Calculated properties

Formula  Symmetry  System  Functional  Remark  Result
AlBAs2  R3m  -  AM05  -  computed maximum gap around the Fermi energy 0.601 eV; computed energy of the lowest unoccupied state relative to the highest occupied state 0.601 eV
K<sub>3</sub>HfTa<sub>2</sub>O<sub>9</sub>  #164  Ru<sub>Ta</sub> defect, 1/6 substitution  DFT-HSE06  -  DOS near E<sub>F</sub> (about ±0.4 eV) 0.020 states/eV per atom
Cs3Ag2Cl3Br2  Fmmm  Se substituting for Cl (next to 6 Cs), 1 in 9  DFT-r2SCAN  -  substitution energy E<sub>sub</sub> 3.11 eV
Hf<sub>6</sub>TiC<sub>5</sub>N<sub>2</sub>  #8  -  DFT-PBEsol  -  DOS near E<sub>F</sub> (about ±0.4 eV) 0.198 states/eV per atom
6H-perovskite Ba<sub>3</sub>CaRu<sub>2</sub>O<sub>9</sub>  -  -  DFT-r2SCAN  not the ground state  ΔE<sub>f</sub> -2.35 eV atom⁻¹
(010)-oriented Al<sub>2</sub>Si<sub>2</sub>O<sub>7</sub> surface  #14  14.0 Å thin film  LAK  -  computed direct band gap 5.041 eV
YAuO<sub>2</sub>  #166  -  MACE-MPA-0 (machine-learned potential)  -  incompressibility 118 GPa
Fe16CoPt11Ni4  Cm  -  WC  -  DOS near E<sub>F</sub> (about ±0.4 eV) 0.779 states/eV per atom; spin polarization near the Fermi level -47.18 %; maximum spin magnetic moment on a single atom 2.943 μ_B